Simulation summary

* Cs4MgCl6 (R-3c): r2SCAN density 3.25 g/cm³, energy above competing phases 8 meV/atom, cohesive energy 3.37 eV/atom
* Mg₂Ag₅Cd₅ (No. 12): r2SCAN bulk modulus 77 GPa
* GdMgPd (No. 189): r2SCAN shear modulus 23 GPa, Young's modulus 62 GPa
* BaNi₂(AsO₄)₂ (No. 148): r2SCAN density 5.28 g/cm³, energy above competing phases -30 meV/atom, cohesive energy 4.81 eV/atom
* rocksalt CaS: r2SCAN+rVV10 density 2.62 g/cm³, energy above competing phases -400 meV/atom, cohesive energy 5.13 eV/atom; vs observed: density = 2.602 g/cm³ (oldhamite, at STP), cohesive energy = 222 kcal/mol, or 4.81 eV per atom
* Er₆Ag₂In (No. 71): r2SCAN formation energy -0.3 eV per atom
* Sc₂Ni₃Ir (No. 166): r2SCAN magnetic moment 0.0 μB per atom
* Cu2ZnGeTe4 (I-4): HSE06 calculated band gap 0.5 eV
* CuGa₂AsTe₂ (No. 119): HSE06 magnetic moment 0.0 μB per atom
* La2Ti2O7 (Cmc21), (010) surface: r2SCAN semilocal electron affinity 3.37 eV, semilocal ionisation energy 6.73 eV
* Ti₆CN₂ (No. 136), (211) face: r2SCAN work function 3.4 eV
* B2 ScIr (Pm-3m), (110) surface: PBEsol surface energy 2.1 J/m²
* TaMnPt₆ (No. 123), (111) face: r2SCAN surface energy 2.2 J/m²
* GdMg₃Ni₈ (No. 160): r2SCAN shear modulus 63 GPa, Young's modulus 162 GPa
* Y2PbO (P4/nmm): r2SCAN density 7.43 g/cm³, energy above competing phases 21 meV/atom, cohesive energy 5.51 eV/atom, states at Fermi level 0.19 per eV per atom
* orthorhombic MgGeN₂ (No. 33): r2SCAN+rVV10 density 4.44 g/cm³, energy above competing phases -258 meV/atom, cohesive energy 4.66 eV/atom; vs observed: density = 4.41 g/cm³ (X-ray density, X-ray powder diffraction)
* Sb₃TeSe₆ (No. 11): r2SCAN+rVV10 formation energy -0.1 eV per atom
* ScReAl (No. 63): r2SCAN magnetic moment 0.0 μB per atom
* Sc2AlHf2N3 (P63/mmc): r2SCAN shear modulus 137 GPa, Young's modulus 329 GPa
* ordered In₀.₅Ga₀.₅N (No. 33): r2SCAN+rVV10 density 6.68 g/cm³, energy above competing phases 14 meV/atom, cohesive energy 4.24 eV/atom
* Zn(IO₃)(OH) (No. 9): r2SCAN+rVV10 volume 14 Å³ per atom
* BaPt2P3 (P21/c), (001) surface: r2SCAN ionization energy 3.8 eV
* orthorhombic ZnSnN₂ (No. 33), (320) face: r2SCAN (remark: may be polar) surface energy 1.7 J/m²
* Sr₂Ru₂O₇ (No. 227): r2SCAN magnetic moment 0.0 μB per atom
* C15 LaNi₂ (No. 227): r2SCAN density 8.71 g/cm³, energy above competing phases 25 meV/atom, cohesive energy 4.65 eV/atom, states at Fermi level 0.50 per eV per atom
* LuZr₂N₃ (No. 12): r2SCAN density 8.94 g/cm³, energy above competing phases 7 meV/atom, cohesive energy 7.01 eV/atom, states at Fermi level 0.26 per eV per atom
* Zr3PbO (Cmcm): r2SCAN formation energy -1.3 eV per atom
* Mn6Fe7 (C2/m), (11-4) surface, slab: large: RPBE adsorption energy of H by RPBE -0.479 eV
* Mn4FeC2 (C2): r2SCAN shear modulus 82 GPa, Young's modulus 203 GPa
* Ti₄BN₂ (No. 12): r2SCAN bulk modulus 188 GPa
* Ti₆ON₅ (No. 12): r2SCAN volume 10 Å³ per atom
* LaPdSn₂ (No. 63), (001) face: r2SCAN work function 4.0 eV